DFT results

the aqueous cleavage of the Si-Ge bond of Si(GeH3)2(OH)-GeH3 (a cluster model of SiGe) by F⁻ with NH4⁺, 3 further explicit waters, etchant at 1 mol/L, its parts already together, associative path / LC-ωPBE-D3(BJ)/SMD//B3LYP-D4 (remark: this method missed its lab check; the change with temperature is unreliable; ωB97M-V's barriers for Ge and SiGe are far above those from measured etch rates) / log10 of the per-bond transition state theory rate in s⁻¹ at 80 °C with 1 M preformed etchant complex 1.3